Simulation summary

MoOCl<sub>4</sub>(ads) → MoCl<sub>4</sub>(ads) + O(ads) on Mo(110) at a NH precoverage of 5.3 nm⁻², cell cross-section 1.12 nm^2 by harmonic transition-state theory on r²SCAN+rVV10//rev-vdW-DF2 (remark: the same calculation in rev-vdW-DF2 missed its lab check on clean surfaces' barriers; the layer rearranges into a higher form than its reference, and a lower one may exist; a pose with a barely broken bond is lower; an adsorbed state may be short-lived; it may split as it lands; may be too fast, as any rise to the separated fragments isn't counted) => decadic logarithm of the forward rate coefficient in s⁻¹ at 200 °C 11.3, decadic logarithm of the forward rate coefficient in s⁻¹ at 300 °C 11.5, decadic logarithm of the forward rate coefficient in s⁻¹ at 400 °C 11.6